DFT results

substitutional Cl on Ti sites at the (011) twin boundary of C54-TiSi2, one impurity atom per 1.13 nm², a being the shortest cell edge and c the longest / DFT (r2SCAN) (remark: not checked against measurements; the solute relaxes over 1 Å off that site) / ΔE_seg for the lowest-energy segregation site, bulk TiSi2 substitutional reference (negative = attractive): -1.19 eV
C substituting for Si at the coincidence interface of C54 TiSi2(001) with Si-terminated 3C-SiC(111), substituting on the most compressed Si site, one solute atom per 0.59 nm², matched at 3:7 surface cells, rotated by 10.7°, SiC strained by 1.6% and 1%, with a the shortest axis and c the longest / DFT (r2SCAN) (remark: not checked against measurements; an idealized interface, with no sites tried inside the SiC) / segregation energy relative to a substitutional site in bulk TiSi2 (negative = favorable segregation): -1.18 eV